We ran r2SCAN+rVV10 on tetragonal NH4TcO4 (I4_1/a, tetragonal) and found that its Vzz(N) is -0.22 ×10²¹ V/m², its N quadrupolar asymmetry parameter ηQ is 0.00, its abs(CQ) for N is 0.111 MHz, its N NQR frequency ν_NQR (highest line) is 0.083 MHz, its Vzz(H) is 3.01 ×10²¹ V/m² and its H quadrupolar asymmetry parameter ηQ is 0.02.